Computed values

1. ZrSi2 (space group Cmcm, no. 63): PBEsol electronic density of states near the Fermi level (within about 0.2 eV) 0.222 states/eV per atom
2. Pd3In3Sn2 (space group R3m): PBE electronic density of states near the Fermi level (within about 0.2 eV) 0.395 states/eV per atom
3. Li2Fe2PAs (space group P4mm): TPSS electronic density of states near the Fermi level (within about 0.2 eV) 0.560 states/eV per atom
4. ZnGeN2 (space group Ima2, no. 46), 15 GPa: vdW-DF-cx electronic density of states near the Fermi level (within about 0.2 eV) 0.074 states/eV per atom